First-principles data

Within MACE-MPA-0 (machine-learned potential), Ru3Ni2 [R-3m, No. 166] is found to have a second-order elastic constant C44 of 122.5 GPa, an isotropic Poisson ratio (VRH) of 0.263, a longitudinal wave velocity of the polycrystalline aggregate of 6.370 km s⁻¹, a shear sound speed (polycrystalline) of 3.614 km s⁻¹ and a Debye temperature (elastic) of 509.3 K.

InGaAs2 [P-4m2, No. 115] (lattice parameters set to InGaSb2 values) was studied in r2SCAN, where its second-order elastic constant C44 equals 26.79 GPa, its isotropic Poisson ratio (VRH) equals 0.005, its longitudinal wave velocity of the polycrystalline aggregate equals 3.378 km s⁻¹, its shear sound speed (polycrystalline) equals 2.383 km s⁻¹ and its Debye temperature (elastic) equals 242.4 K.

Ti5Pb4 [I4/mmm, No. 139] was studied in MACE-MPA-0 (machine-learned potential), where its second-order elastic constant C44 equals 56.97 GPa, its isotropic Poisson ratio (VRH) equals 0.301, its longitudinal wave velocity of the polycrystalline aggregate equals 3.812 km s⁻¹, its shear sound speed (polycrystalline) equals 2.032 km s⁻¹ and its Debye temperature (elastic) equals 247.8 K.

Within PET-OMat-S (machine-learned potential), Cr4Zn2CN [P-3m1, No. 164] is found to have a second-order elastic constant C44 of 95.13 GPa, an isotropic Poisson ratio (VRH) of 0.241, a longitudinal wave velocity of the polycrystalline aggregate of 6.118 km s⁻¹, a shear sound speed (polycrystalline) of 3.575 km s⁻¹ and a Debye temperature (elastic) of 528.4 K.

α-niobium dioxide was studied in MACE-MPA-0 (machine-learned potential), where its second-order elastic constant C44 equals 70.87 GPa, its isotropic Poisson ratio (VRH) equals 0.353, its longitudinal wave velocity of the polycrystalline aggregate equals 7.298 km s⁻¹, its shear sound speed (polycrystalline) equals 3.476 km s⁻¹ and its Debye temperature (elastic) equals 505.3 K. Measurements on it find a C44 of 94 GPa (low-temperature phase (distorted rutile), at low temperature), a Poisson's ratio of 0.318 (tetragonal, 298 K, Hill average from single-crystal constants, ultrasonic pulse), a longitudinal speed of sound of 7.832 km/s (tetragonal, 296 K, Hill average from single-crystal constants, ultrasonic pulse), a transverse speed of sound of 4.069 km/s (tetragonal, 298 K, Hill average from single-crystal constants, ultrasonic pulse) and a Debye temperature of 594.8 K (tetragonal, 296 K, from elastic constants, Hill average of measured single-crystal constants).

Within r2SCAN, TlLiHgTe2 [I-4m2] is found to have a second-order elastic constant C44 of -0.36 GPa.

Ni2AuCuIn8 [P422, No. 89] was studied in PET-OMat-S (machine-learned potential), where its second-order elastic constant C44 equals 6.88 GPa and its isotropic Poisson ratio (VRH) equals 0.405.

MgSn4Te5 [I4/m, No. 87] was studied in SOGGA, where its second-order elastic constant C44 equals 14.35 GPa, its isotropic Poisson ratio (VRH) equals 0.269, its longitudinal wave velocity of the polycrystalline aggregate equals 3.659 km s⁻¹, its shear sound speed (polycrystalline) equals 2.057 km s⁻¹ and its Debye temperature (elastic) equals 220.2 K.

Within SevenNet-l3i5 (machine-learned potential), Ca2Ir4ZnSi3 [P-4m2, No. 115] is found to have a second-order elastic constant C44 of 35.07 GPa, an isotropic Poisson ratio (VRH) of 0.384, a longitudinal wave velocity of the polycrystalline aggregate of 4.638 km s⁻¹, a shear sound speed (polycrystalline) of 2.013 km s⁻¹ and a Debye temperature (elastic) of 261.6 K.

Ru4Co5 [I4/mmm, No. 139] was studied in SevenNet-l3i5 (machine-learned potential) (remark: doubtful: it relaxed to a cell whose proportions differ from the given one's by over 8%), where its second-order elastic constant C44 equals 170.6 GPa, its isotropic Poisson ratio (VRH) equals 0.360, its longitudinal wave velocity of the polycrystalline aggregate equals 5.540 km s⁻¹, its shear sound speed (polycrystalline) equals 2.589 km s⁻¹ and its Debye temperature (elastic) equals 378.2 K.

Fe3CoPdNi [P3m1] was studied in EAM (force field), where its second-order elastic constant C44 equals 52.31 GPa, its isotropic Poisson ratio (VRH) equals 0.348, its longitudinal wave velocity of the polycrystalline aggregate equals 5.248 km s⁻¹, its shear sound speed (polycrystalline) equals 2.531 km s⁻¹ and its Debye temperature (elastic) equals 369.7 K.

Within SevenNet-0 (machine-learned potential), Ba6InBiSb [P-6] is found to have a second-order elastic constant C44 of 9.67 GPa, an isotropic Poisson ratio (VRH) of 0.339, a longitudinal wave velocity of the polycrystalline aggregate of 2.372 km s⁻¹, a shear sound speed (polycrystalline) of 1.170 km s⁻¹ and a Debye temperature (elastic) of 109.9 K.

Within PET-OMAD-S (machine-learned potential), B8 barium oxide is found to have a second-order elastic constant C44 of 24.41 GPa, an isotropic Poisson ratio (VRH) of 0.326, a longitudinal wave velocity of the polycrystalline aggregate of 4.149 km s⁻¹, a shear sound speed (polycrystalline) of 2.110 km s⁻¹ and a Debye temperature (elastic) of 258.7 K. Experimentally, BaO (rock salt, Fm-3m) has a Poisson's ratio of 0.287 (296 K, adiabatic, Hill average of single-crystal constants, ultrasonic pulse), a longitudinal speed of sound of 4.489 km/s (280 K, adiabatic, Hill average of single-crystal constants, ultrasonic pulse), a transverse speed of sound of 2.476 km/s (296 K, adiabatic, Hill average of single-crystal constants, ultrasonic pulse) and a Debye temperature of 370 K (calorimetric, from very high temperature heat capacity).

Cu4NiAl5 [P4/mmm, No. 123] was studied in PET-OMat-S (machine-learned potential), where its second-order elastic constant C44 equals 64.25 GPa and its isotropic Poisson ratio (VRH) equals 0.395.

Within vdW-DF2, RbTlHg2Sb2 [P-3m1, No. 164] is found to have a second-order elastic constant C44 of 8.20 GPa, an isotropic Poisson ratio (VRH) of 0.285, a longitudinal wave velocity of the polycrystalline aggregate of 2.160 km s⁻¹, a shear sound speed (polycrystalline) of 1.185 km s⁻¹ and a Debye temperature (elastic) of 115.3 K.

Within MACE-MPA-0 (machine-learned potential), Pt2CoAl3 [P4/mmm, No. 123] is found to have a second-order elastic constant C44 of 75.85 GPa, an isotropic Poisson ratio (VRH) of 0.360, a longitudinal wave velocity of the polycrystalline aggregate of 5.170 km s⁻¹, a shear sound speed (polycrystalline) of 2.415 km s⁻¹ and a Debye temperature (elastic) of 339.6 K.